Simulation summary

Ca₃YMg₄ [P4/mmm, no. 123]
functional: r2SCAN
worst-axis ρ0λ: 17.1 ×10⁻¹⁶ Ω m²
spin polarization of the current: -6 %

BaBSe₃ [P2₁/c, no. 14]
functional: r2SCAN+rVV10
C46: 4.0 GPa

Cs₂SrPuO₄ [P2/m, no. 10]
functional: r2SCAN
ΔEf: -2.58 eV atom⁻¹

Ca₂PtAu₃Ge₄ [P4̄m2, no. 115]
functional: r2SCAN
optical absorption per unit volume of a small spherical particle in water between 400 and 700 nm: 26 μm²/μm³
optical absorption per unit volume of a small spherical particle in water between 700 and 1350 nm: 5.1 μm²/μm³

Sc₃Zr₃TaN₈ [R3̄m, no. 166]
functional: r2SCAN
atomic volume: 12.2 A^3/atom

Gd₃Bi₂O₈ [Cm, no. 8]
functional: HSE06
computed Eg^dir: 0.82 eV

MgIr₃P₂ [C2/m, no. 12]
functional: r2SCAN
imaginary dielectric function ε2 (interband only) at 0.5 eV: 33
imaginary dielectric function ε2 (interband only) at 0.75 eV: 24
imaginary dielectric function ε2 (interband only) at 1 eV: 16
imaginary dielectric function ε2 (interband only) at 1.25 eV: 20
imaginary dielectric function ε2 (interband only) at 1.5 eV: 19
imaginary dielectric function ε2 (interband only) at 2 eV: 19

Li₆Ho(BO₃)₃ [P2₁/c, no. 14]
functional: r2SCAN
mean Li Bader volume: 3.0 Å³
mean Ho Bader volume: 12.6 Å³
mean B Bader volume: 1.7 Å³
mean O Bader volume: 16.6 Å³

FeTi(PO₄)₂ [P1, no. 1]
functional: HSE06
highest Fe on-site moment magnitude within atom-centered spheres: 3.56 Bohr magnetons

Pb₆S₅ [C2/m, no. 12]
functional: HSE06
computed Eg (with SOC): 0.00 eV

HfGe2O6 [C2/c]
functional: r2SCAN shifted to the HSE06 gap
energy at which direct absorption first reaches 1 per micrometre: 6.30 eV
computed absorption onset relative to the band gap: 0.34 eV
energy at which direct absorption first reaches 10 per micrometre: 6.72 eV
direct absorption coefficient at 589 nm: 0.00 per μm
ideal solar cell efficiency for a 0.5 μm thick absorber with direct absorption only: 0.0 %

Pd₃AgAu₄ [C2/m, no. 12]
functional: r2SCAN
Pd-4d N(EF) per eV per Pd atom: 0.44
Ag-4d N(EF) per eV per Ag atom: 0.049
Au-5d N(EF) per eV per Au atom: 0.096